{"formula": "GaN", "case": "F_i-P_N complex, spin-polarized, total moment 0 μB at charge state +3 and 1 μB at charge state +2, not the lowest-energy structure but a metastable one at charge state +3", "xc": "r2SCAN", "remark": "it has rearranged away from the named sites; one charge is never the lowest (negative U); one charge would lose its carrier to a band; from an extrapolated curve; such barriers missed their lab check, and real ones can be far lower", "Eb,n (classical, CC diagram, q = +3 before capture) [eV]": 1.38}
{"formula": "monoclinic HfO2", "sg": "P21/c", "case": "interstitial Ni, net spin 0 μB at charge +2 and 1 μB at charge +1", "xc": "HISS", "remark": "a lower electronic state was found; the host also self-traps holes; such barriers missed their lab check, and real ones can be far lower", "classical thermal barrier for hole capture from the 1D configuration-coordinate model, starting charge state +1 [eV]": 0.57, "Marcus activation energy for hole capture by the defect in charge state +1 [eV]": 0.52}
{"formula": "tetragonal SrTiO3", "sg": "No. 140", "case": "Ru_Ti center, total magnetic moment 2 μB for q = 0 and 1 μB for q = -1", "xc": "DD-r2SCAN", "remark": "the carrier changes its orbital on the way; depends on the cell's size; may include a distortion of the host itself; from an extrapolated curve; such barriers missed their lab check, and real ones can be far lower", "Eb,n (classical, CC diagram, q = 0 before capture) [eV]": 0.04, "classical thermal barrier for hole capture from the 1D configuration-coordinate model, starting charge state -1 [eV]": 1.02}
{"formula": "diamond cubic Si", "sg": "Fd-3m", "case": "Zn on Si's site next to interstitial O, net spin 1 μB at charge -1 and 0 μB at charge -2", "xc": "HSE06", "remark": "the pair isn't bound at some charges; one vibration describes it poorly; from an extrapolated curve; such barriers missed their lab check, and real ones can be far lower", "classical thermal barrier for hole capture from the 1D configuration-coordinate model, starting charge state -2 [eV]": 1.49}
{"formula": "monoclinic ZrO2", "case": "vanadium replacing Zr, total magnetic moment 0 μB for q = +1 and 1 μB for q = 0", "xc": "HISS", "remark": "from an extrapolated curve; such barriers missed their lab check, and real ones can be far lower", "Eb,n (classical, CC diagram, q = +1 before capture) [eV]": 1.81}
{"formula": "alpha-quartz GeO2", "sg": "No. 152", "case": "S_O center, spin-polarized, total moment 0 μB at charge state +2 and 1 μB at charge state +1, not the lowest-energy structure but a metastable one at charge state +2", "xc": "DD-r2SCAN", "remark": "the same atoms are lower as another defect; a lower electronic state was found; one vibration describes it poorly; such barriers missed their lab check, and real ones can be far lower", "classical thermal barrier for hole capture from the 1D configuration-coordinate model, starting charge state +1 [eV]": 0.32, "Marcus activation energy for hole capture by the defect in charge state +1 [eV]": 0.11}
{"formula": "sapphire (Al2O3)", "case": "H_i-Ga_Al complex, spin-polarized, total moment 1 μB at charge state -2 and 0 μB at charge state -3, not the lowest-energy structure but a metastable one at charge state -2", "xc": "r2SCAN", "remark": "it has rearranged away from the named sites; the pair isn't bound at some charges; such barriers missed their lab check, and real ones can be far lower", "Eb,n (classical, CC diagram, q = -2 before capture) [eV]": 0.17, "electron capture barrier from Marcus theory (initial charge state -2) [eV]": 0.15}
{"formula": "α-quartz SiO2", "case": "H_i-Ge_Si complex, total magnetic moment 1 μB for q = 0 and 0 μB for q = -1", "xc": "HISS", "remark": "it has rearranged away from the named sites; one charge is never the lowest (negative U); such barriers missed their lab check, and real ones can be far lower", "Eb,n (classical, CC diagram, q = 0 before capture) [eV]": 0.94, "electron capture barrier from Marcus theory (initial charge state 0) [eV]": 0.46, "Marcus activation energy for hole capture by the defect in charge state -1 [eV]": 1.60}
{"formula": "GaAs", "case": "Va_As-Be_Ga complex, spin-polarized, total moment 0 μB at charge state 0 and 1 μB at charge state -1, not the lowest-energy structure but a metastable one at charge state 0", "xc": "DD-r2SCAN", "remark": "one charge is never the lowest (negative U); such barriers missed their lab check, and real ones can be far lower", "Eb,n (classical, CC diagram, q = 0 before capture) [eV]": 0.02, "electron capture barrier from Marcus theory (initial charge state 0) [eV]": 0.01}
{"formula": "tetragonal rutile SnO2", "case": "Ir_Sn center, total magnetic moment 2 μB for q = +1 and 1 μB for q = 0", "xc": "HSE06", "remark": "such barriers missed their lab check, and real ones can be far lower", "Eb,n (classical, CC diagram, q = +1 before capture) [eV]": 0.08, "electron capture barrier from Marcus theory (initial charge state +1) [eV]": 0.08, "classical thermal barrier for hole capture from the 1D configuration-coordinate model, starting charge state 0 [eV]": 0.42, "Marcus activation energy for hole capture by the defect in charge state 0 [eV]": 0.41}
{"formula": "HfZrO4", "sg": "No. 7", "case": "H_i-Va_O complex, O site, 1 Hf + 2 Zr neighbours at a mean 2.11 Å, net moment 1 μB at charge -2 and 0 μB at charge -3", "xc": "DD-r2SCAN", "remark": "such barriers missed their lab check, and real ones can be far lower", "Eb,n (classical, CC diagram, q = -2 before capture) [eV]": 0.06, "electron capture barrier from Marcus theory (initial charge state -2) [eV]": 0.06}
{"formula": "MgO", "case": "Va_Mg center, total magnetic moment 2 μB for q = 0 and 1 μB for q = -1", "xc": "HISS", "remark": "the carrier changes its orbital on the way; from an extrapolated curve; such barriers missed their lab check, and real ones can be far lower", "classical thermal barrier for hole capture from the 1D configuration-coordinate model, starting charge state -1 [eV]": 0.01}
{"formula": "β-Ga2O3", "sg": "C2/m", "case": "vanadium (V, which isn't a vacancy) on Ga's site, on the Ga site with 6 O neighbours at a mean 2.00 Å, net spin 0 μB at charge +2 and 1 μB at charge +1, in a metastable form at charge +2", "xc": "HSE06", "remark": "such barriers missed their lab check, and real ones can be far lower", "Eb,n (classical, CC diagram, q = +2 before capture) [eV]": 0.78, "electron capture barrier from Marcus theory (initial charge state +2) [eV]": 0.88}
{"formula": "InGaZnO4", "sg": "No. 10", "case": "Sn_Ga-N_O complex, no cation disorder, O site with first shell of 2 Ga + 2 Zn at mean distance 2.03 Å, net spin moment 1 μB in charge state +3 and 0 μB in charge state +2", "xc": "r2SCAN", "remark": "one charge is never the lowest (negative U); the pair isn't bound at some charges; one charge would lose its carrier to a band; such barriers missed their lab check, and real ones can be far lower", "Eb,n (classical, CC diagram, q = +3 before capture) [eV]": 0.18, "classical thermal barrier for hole capture from the 1D configuration-coordinate model, starting charge state +2 [eV]": 0.48}